| crystal | symmetry | system | functional | remark | result |
|---|---|---|---|---|---|
| α-cristobalite SiO2(101) with 4.9 single silanols per nm² | - | band of the O-H stretch of weakly hydrogen-bonded OH bonded to Si (the higher in wavenumber of 2 such; 3 modes per cell) at the reacting site before the step O-H* + HfBr4 → O-HfBr3* + HBr, 1.6 nm² cell | r2SCAN+rVV10 | such values missed their lab check in r2SCAN+rVV10 | intensity-weighted centroid of the harmonic frequencies 3772 cm⁻¹; ν̃_harm with H replaced by ²H 2747 cm⁻¹ |
| oxygen vacancy with incorporated nitrogen near the interface between amorphous HfO$_{2}$ and the amorphous SiO$_{2}$ beneath it | - | 1.2 Å deep in a-HfO$_{2}$, measured from interface 1 | DFT-HSE06 | one site in one model; shallow levels aren't counted; the passivant doesn't stay bonded at the defect; includes a wider rearrangement of the stack; a more oxidized form may be more stable | stable charge state at the VBM of amorphous HfO$_{2}$ 5 e; thermodynamically stable charge state for E$_{F}$ at the a-HfO$_{2}$ CBM -1 e |
| elementary step SiI$_{3}$OCH(CH$_{3}$)$_{2}$* → CH$_{3}$CH(CH$_{3}$)O* + SiI$_{3}$* over the Si termination of C49-TiSi$_{2}$(021) indexed with a < c < b | - | - | harmonic transition-state theory on rev-vdW-DF2 | this method missed its lab check on barriers; only an estimate, as no saddle converged; further bonds break past the saddle | log10(k$_{f}$/s⁻¹) at 200 °C 10.2; log10(k$_{f}$/s⁻¹) at 300 °C 10.5; log10(k$_{f}$/s⁻¹) at 400 °C 10.6; log10 of the fraction of gas-phase collisions with the surface that lead to reaction at 300 °C -1.0 |
| zircon-type ZrSiO$_{4}$ | - | F dopant on an O site paired with H at an interstitial site, charge 0, atom: F with 1 Si at 2.12 Å, 2 Zr at 2.19 to 2.25 Å and 7 O at 2.37 to 2.74 Å, part of the defect | HSE06 ΔSCF on r2SCAN geometries | such values missed their lab check, which had only other elements | F 1s BE shift referenced to the fluorine-on-oxygen defect with charge +1 -3.16 eV |
| an extra Ag atom in amorphous In2O3 | - | mean over cells' lowest sites | r2SCAN+rVV10 on r2SCAN geometries | not checked against measurements; a learned potential made the glass | double donor level (2+/1+) above E$_{v}$ 0.44 eV |
| a-InGaO (In:Ga = 1:5) | - | O atom (bonded to 1 In and 2 Ga at 1.82 to 2.08 Å) (the higher in coupling of 2 such), defect-free, melt-quenched sample 5 | LAK on r2SCAN geometries | such values missed their lab check; a learned potential made the glass | ¹⁷O quadrupolar coupling constant C_Q 4.85 MHz |
| amorphous In-Ga-Zn-O (In:Ga:Zn = 2:1:3) | - | O atom (bonded to 3 In and 1 Zn; 3.75 Å from the defect) at interstitial H (charge -1; as a hydroxyl; nearest metals Zn at 2.4 Å, Ga at 2.4 Å, In at 2.6 Å, In at 2.8 Å and Zn at 3.0 Å) | DFT-r2SCAN | not checked against measurements; a learned potential made the glass; metals trap two of the electrons, and in HSE06 such forms are almost never as stable as charge +1; without the cell's charged background, about 0.2 eV higher per unit of positive charge; with the core hole its sign may differ | initial-state O 1s core-level shift (CLS) from the mean O binding energy in the defect-free film -0.06 eV; initial-state O 1s core-level binding energy shift relative to the same atom in the defect-free structure 0.08 eV |
| Ta | Im-3m | In migration by the vacancy mechanism, path: the lowest for long-range travel, on Ta's site, paired with a vacancy of Ta | DFT-r2SCAN | a rival form or path lies close; the same calculation in PBEsol missed its lab check | minimum eigenvalue of ΔP$_{ij}$ = P$_{ij}$(saddle) − ⟨P$_{ij}$(ground state)⟩, averaged over orientations, P being the elastic dipole tensor (positive for expansion) -3.7 eV; middle eigenvalue of ΔP = P$_{saddle}$ − ⟨P$_{ground}$ state⟩, with ⟨ ⟩ the average over orientations (positive for lattice expansion) 2.1 eV; largest principal value of the saddle-point elastic dipole tensor relative to the orientationally averaged ground-state dipole tensor (positive for lattice expansion) 2.4 eV |
| FeF$_{3}$ bulk | R-3c | etch reaction FeF3(s) + 3 Hhfac(g) → Fe(hfac)3(g) + 3 HF(g) | r2SCAN+rVV10 | another spin state is close in energy | overall ΔE per removed atom 1.32 eV |
| ferroelectric orthorhombic HfO$_{2}$ | - | O vacancy paired with H at an interstitial site, charge -3, at a 3-fold site of O, C1 symmetry, local vibrational mode: the 3rd highest of 3 | DFT-r2SCAN | the structure may be metastable in r2SCAN | harm. freq. 856 cm⁻¹ |
| amorphous In-Ga-Zn oxide (In:Ga:Zn = 1:4:1) | - | O atom (bonded to 1 In and 2 Ga; 2.92 Å from the defect) at an O vacancy holding two H (charge 0; as two H on metals; the missing O was bonded to 1 In, 1 Ga and 1 Zn; nearest metals Ga at 1.7 Å, Zn at 2.1 Å, In at 2.3 Å, Ga at 3.3 Å and Ga at 3.7 Å) | DFT-r2SCAN | not checked against measurements; a learned potential made the glass; with the core hole its sign may differ | initial-state O 1s core-level shift (CLS) from the mean O binding energy in the defect-free film 0.54 eV; initial-state O 1s core-level binding energy shift relative to the same atom in the defect-free structure 0.35 eV |
| β-Si$_{3}$N$_{4}$(0001) with 6.0 F per nm² and 6.0 NH per nm² | - | one impact of a neutral 25 eV Ar atom, 0° incidence, line of flight 0.15 Å from H located 0.7 Å above the top and 0.52 Å from N located 0.2 Å under the top, surface temperature 0 K, at the frame of greatest force on the projectile | DFT-r2SCAN | not checked against measurements; one trajectory, not a mean | potential energy referenced to the undisturbed surface and a distant projectile 11.66 eV |
| polar orthorhombic (Pca21) HfO2 with S on 6.25% of the anion sites | - | stress-free, Hf32O60S4 cell, single domain, axis 1 the long one and 3 along the polarization as counted from fluorite | r2SCAN+rVV10 | not checked against measurements | piezoelectric tensor element e33 -1.78 C/m²; piezoelectric tensor element e31 -1.21 C/m²; piezoelectric tensor element e32 -1.81 C/m²; piezoelectric tensor element e15 -0.28 C/m²; piezoelectric tensor element e24 0.48 C/m² |
| CF$_{2}$ on clean Au(111) | - | not dissociated, surface concentration 0.86E14 cm-2 | r2SCAN+rVV10 | the real surface's reconstruction is left out | total Bader charge summed over the adsorbate atoms, net of nuclear charge -0.16 e; ΔΦ 0.03 eV |
| an extra Ir atom in organosilicate glass (SiCOH) with one methyl group to three Si | - | Fermi level at mid-gap | r2SCAN+rVV10 on r2SCAN geometries | not checked against measurements; the glass is a bond-switching model | thermodynamically stable charge state 0.00 e |
| a-InGaO (In:Ga = 1:1) | - | In atom (bonded to 6 O; 2.74 Å from the defect) at interstitial H (charge +1; as a hydroxyl; nearest metals Ga at 2.4 Å, Ga at 2.5 Å, In at 2.6 Å, In at 2.6 Å and In at 2.7 Å) | HSE06 on r2SCAN geometries | such values missed their lab check, which had only other elements; a learned potential made the glass | C_Q (e²qQ/h) of ¹¹⁵In -282 MHz |